MS-PBEl predicts that NbPt5Pd2 (space group I4/mmm) (on the lattice of NbPt5Cu2) has a density of states N(E) averaged over approximately E$_{F}$ ± 0.2 eV of 0.833 states/eV per atom.
r2SCAN predicts that MnFeCo$_{2}$Pd$_{4}$ (space group No. 25) (lattice fixed to that of MnFeCo$_{2}$Ni$_{4}$) has a density of states N(E) averaged over approximately E$_{F}$ ± 0.2 eV of 0.521 states/eV per atom, a near-E$_{F}$ spin polarization of -32.46 % and a largest local magnetic moment (spin contribution) of 3.593 Bohr magnetons.
r2SCAN gives ZnGa$_{2}$GeO$_{6}$ (space group No. 123) a density of states N(E) averaged over approximately E$_{F}$ ± 0.2 eV of 0.264 states/eV per atom.
MS1 predicts that Ta2C (space group I4/mcm) has a density of states N(E) averaged over approximately E$_{F}$ ± 0.2 eV of 0.407 states/eV per atom.
PBEsol+SOC gives EuAu (space group No. 63) (remark: doubtful: the average over energy may be far from the value at the Fermi level itself, and can even change the other way) a density of states N(E) averaged over approximately E$_{F}$ ± 0.2 eV of 2.312 states/eV per atom.
OFR2 predicts that SnZrSe$_{2}$Te$_{2}$ (space group No. 12) has a density of states N(E) averaged over approximately E$_{F}$ ± 0.2 eV of 0.460 states/eV per atom.
AM05 predicts that ScHfAu$_{4}$ (space group No. 12) ([001]–[010] shear strain: +3%) has a density of states N(E) averaged over approximately E$_{F}$ ± 0.2 eV of 0.227 states/eV per atom.
r2SCAN predicts that Pt$_{8}$Sn (space group No. 139) ((110) in-plane biaxial strain of +1.6%) has a density of states N(E) averaged over approximately E$_{F}$ ± 0.2 eV of 0.977 states/eV per atom, a strain energy of 4.850 meV per atom and an avg. in-plane stress (+ = tension) of 2.765 GPa.
PBEsol predicts that GeSi$_{6}$C (space group No. 160) has a density of states N(E) averaged over approximately E$_{F}$ ± 0.2 eV of 0.056 states/eV per atom.
HSE06 predicts that scandium digermanide (ScGe$_{2}$) (space group No. 63) ((001) in-plane biaxial strain of -0.8%) has a density of states N(E) averaged over approximately E$_{F}$ ± 0.2 eV of 0.302 states/eV per atom, a strain energy of 1.156 meV per atom and an avg. in-plane stress (+ = tension) of -1.433 GPa.
rev-vdW-DF2 predicts that UCu$_{2}$Sn$_{2}$ (space group No. 129) has a density of states N(E) averaged over approximately E$_{F}$ ± 0.2 eV of 1.588 states/eV per atom, a near-E$_{F}$ spin polarization of 74.68 % and a largest local magnetic moment (spin contribution) of 2.416 Bohr magnetons.
PBEsol gives Zr$_{6}$GaSi (space group No. 187) a density of states N(E) averaged over approximately E$_{F}$ ± 0.2 eV of 0.636 states/eV per atom.
MVS gives La$_{3}$HgO (space group No. 221) a density of states N(E) averaged over approximately E$_{F}$ ± 0.2 eV of 0.682 states/eV per atom.
PBEsol predicts that Sc$_{4}$IrCoPt$_{2}$ (space group No. 166) has a density of states N(E) averaged over approximately E$_{F}$ ± 0.2 eV of 0.604 states/eV per atom, a near-E$_{F}$ spin polarization of -9.13 % and a largest local magnetic moment (spin contribution) of 0.796 Bohr magnetons.
PBEsol predicts that K2BaPtO4 (space group I-4m2) has a density of states N(E) averaged over approximately E$_{F}$ ± 0.2 eV of 1.387 states/eV per atom.
TASK gives Ga$_{2}$SSe$_{2}$ (space group No. 71) a density of states N(E) averaged over approximately E$_{F}$ ± 0.2 eV of 0.171 states/eV per atom.
LDA (VWN) gives TiIr2Ge (space group Fm-3m) a density of states N(E) averaged over approximately E$_{F}$ ± 0.2 eV of 1.680 states/eV per atom and an average electron speed at the Fermi level of 2.102 10⁵ m/s.
v2-sregTM predicts that FeCo$_{2}$Ga (space group No. 225) has a density of states N(E) averaged over approximately E$_{F}$ ± 0.2 eV of 0.237 states/eV per atom, an average electron speed at the Fermi level of 6.904 10⁵ m/s, a near-E$_{F}$ spin polarization of 72.66 % and a largest local magnetic moment (spin contribution) of 2.748 Bohr magnetons.
PBEsol predicts that Zr$_{3}$GeO (space group No. 63) has a density of states N(E) averaged over approximately E$_{F}$ ± 0.2 eV of 0.408 states/eV per atom.
PBEsol gives Fe3Ni (space group P2/m) (+2% uniaxial strain along [100], other dimensions held) a density of states N(E) averaged over approximately E$_{F}$ ± 0.2 eV of 0.968 states/eV per atom, an average electron speed at the Fermi level of 2.739 10⁵ m/s, a near-E$_{F}$ spin polarization of -45.16 %, a largest local magnetic moment (spin contribution) of 2.501 Bohr magnetons and a uniaxial stress (tension positive) of 7.094 GPa.
PBEsol predicts that Co$_{3}$Cu$_{2}$Pd$_{2}$Ni (space group No. 115) (lattice fixed to that of Co$_{3}$Pt$_{2}$Pd$_{2}$Ni) has a density of states N(E) averaged over approximately E$_{F}$ ± 0.2 eV of 1.394 states/eV per atom, a near-E$_{F}$ spin polarization of -76.73 % and a largest local magnetic moment (spin contribution) of 1.831 Bohr magnetons.
r2SCAN predicts that inverse Heusler Mn$_{2}$CoGe (ε$_{biax}$ = -2.25% in the (001) plane, all other strains zero) (remark: doubtful: the run may have ended in a false, metastable or unconverged electronic or spin state) has a density of states N(E) averaged over approximately E$_{F}$ ± 0.2 eV of 0.690 states/eV per atom, an average electron speed at the Fermi level of 3.350 10⁵ m/s, a near-E$_{F}$ spin polarization of -45.17 %, a largest local magnetic moment (spin contribution) of 3.685 Bohr magnetons, a μ$_{orb}$ of the most magnetic element of 0.013 Bohr magnetons and a strain energy of 11.69 meV per atom.
HSE06 predicts that TiBi (space group No. 194) (starting model isostructural with NiAs) has a density of states N(E) averaged over approximately E$_{F}$ ± 0.2 eV of 0.605 states/eV per atom and an average electron speed at the Fermi level of 3.462 10⁵ m/s.
r2SCAN predicts that Ta$_{2}$Mn$_{3}$Al (space group No. 123) (ε$_{biax}$ = -3.6% in the (110) plane, all other strains zero) has a density of states N(E) averaged over approximately E$_{F}$ ± 0.2 eV of 0.594 states/eV per atom, a near-E$_{F}$ spin polarization of -24.32 % and a largest local magnetic moment (spin contribution) of 2.193 Bohr magnetons.